Calculated properties

BLYP run on Au3In (space group I4/mmm, no. 139) finished: average DOS within approximately ±0.2 eV of the Fermi level = 0.317 states/eV per atom, mean Fermi velocity ⟨vF⟩ = 11.25 10⁵ m/s
HISS run on Al2MnV (space group P4/mmm, no. 123), ε_biax = -1.5% in the (001) plane finished: calculated band-gap energy = 0.0 eV
DFT (PBEsol) run on C3HfTa2V (space group R3m, no. 160) finished: average DOS within approximately ±0.2 eV of the Fermi level = 0.621 states/eV per atom
DFT (PBEsol) run on Al2Ru (space group P4/mmm, no. 123) finished: enthalpy of formation = -0.5 eV per atom
DFT-LDA run on W3Mo2 (space group Fmmm), -0.75% uniaxial strain along [001] finished: calculated band-gap energy = 0.0 eV
PET-OMAD-S (machine-learned potential) run on Pb4SSnTe4 (space group I4/mmm, no. 139), under uniaxial strain of -2.4% in the [001] direction finished: energy difference ΔE with respect to the unstrained lattice = 7.524 meV per atom, tension-positive uniaxial stress = -3.364 GPa
GAM run on BiGeLiS3 (space group P3m1, no. 156) finished: CBM effective mass = 0.40 m_0
OFR2 run on Al4Co2CuIr (space group R-3m, no. 166) finished: average DOS within approximately ±0.2 eV of the Fermi level = 0.614 states/eV per atom
HSE06 hybrid DFT run on Ca3SiO5 (C3S) (space group I4/mcm, no. 140) finished: calculated band-gap energy = 5.7 eV
DFT (PBEsol) run on Ca2GeSe4 (space group P21/m) finished: calculated band-gap energy = 1.0 eV
EAM (force field) run on Ta3Ti2W3 (space group Immm, no. 71), +1.6% uniaxial deformation along [001], cell otherwise fixed finished: energy difference ΔE with respect to the unstrained lattice = 4.115 meV per atom, tension-positive uniaxial stress = 4.761 GPa
r2SCAN meta-GGA run on Ag2AuIn4 (space group C2/m, no. 12) finished: bulk modulus B0 = 60 GPa
SCAN run on ordered Zr0.75Ti0.25Se2 (space group Cmmm, no. 65) (remark: doubtful: it includes the strain energy of another functional's geometry) finished: enthalpy of formation = -1.3 eV per atom
HSEsol run on OsPdSc2 (space group P4/mmm, no. 123) (remark: doubtful) finished: mean Fermi velocity ⟨vF⟩ = 5.931 10⁵ m/s
DFT-LDA run on Cr2SbTe6 (space group P-31m, no. 162) finished: enthalpy of formation = -0.1 eV per atom
MACE-MPA-0 (machine-learned potential) run on SrLaAlO4 (space group I4mm) finished: enthalpy of formation = -3.3 eV per atom
MACE-MPA-0 (machine-learned potential) run on K2ZrTaC6 (space group Fm-3m) finished: enthalpy of formation = 1.6 eV per atom
MACE-MPA-0 (machine-learned potential) run on CaHgSi2Zn (space group I-4m2, no. 119) finished: enthalpy of formation = -0.2 eV per atom
MACE-MPA-0 (machine-learned potential) run on IrNiP (space group P4/nmm) finished: single-crystal elastic constant C44 = 44.74 GPa, Poisson's ratio (Voigt–Reuss–Hill average) = 0.393, isotropic aggregate VP = 4.840 km s⁻¹, polycrystalline transverse sound velocity = 2.031 km s⁻¹, Debye temperature derived from elastic moduli = 297.8 K
DFT (PBEsol) run on In2SnS (space group Cm) finished: average DOS within approximately ±0.4 eV of the Fermi level = 0.355 states/eV per atom, relative energy E_rel (reference: I-42d ordering) = 88.93 meV per atom
DFT (PBEsol) run on Co2Fe2Ni2Pd (space group Pm, no. 6), Pm chemical order, 46% hetero-pairs finished: volume = 11 Å³ per atom
DFT (PBEsol) run on AlIr6Zn5 (space group Immm, no. 71), under uniaxial strain of -2% in the [100] direction finished: average DOS within approximately ±0.4 eV of the Fermi level = 0.719 states/eV per atom, energy difference ΔE with respect to the unstrained lattice = 4.560 meV per atom, tension-positive uniaxial stress = -5.405 GPa
rev-vdW-DF2 run on F4H2Hg (space group C2/m, no. 12) finished: enthalpy of formation = -1.5 eV per atom
MS0 run on ordered V3Te0.5Se0.5 (space group R-3, no. 148) finished: average DOS within approximately ±0.4 eV of the Fermi level = 0.604 states/eV per atom